DFT results

## ordered Mg0.5Cd0.5WO4 (P2)
PET-OMat-S (machine-learned potential) results
arithmetic mean of the Voigt and Reuss shear moduli: 52.72 GPa
modulus of elasticity (Hill average): 138.6 GPa
VRH Poisson's ratio: 0.314
polycrystalline longitudinal sound velocity: 5.250 km s⁻¹
polycrystalline transverse sound velocity: 2.732 km s⁻¹
Debye temperature from elastic constants: 393.3 K

## CoGe (P6_3/mmc)
PET-OMat-S (machine-learned potential) results
arithmetic mean of the Voigt and Reuss shear moduli: 52.95 GPa
modulus of elasticity (Hill average): 142.5 GPa
energy difference ΔE with respect to the P213 phase: 42.65 meV/atom

## wurtzite AlP
PET-MAD-S 1.6 (machine-learned potential) results
arithmetic mean of the Voigt and Reuss shear moduli: 48.27 GPa
modulus of elasticity (Hill average): 121.0 GPa
C11: 152.3 GPa
C12: 54.32 GPa
C13: 36.70 GPa
C33: 175.6 GPa

## CdSnO3 (R32)
SevenNet-l3i5+D3(BJ) (machine-learned potential) results
arithmetic mean of the Voigt and Reuss shear moduli: 44.04 GPa
modulus of elasticity (Hill average): 120.0 GPa
C11: 224.5 GPa
C12: 143.1 GPa
C13: 98.26 GPa
C33: 193.5 GPa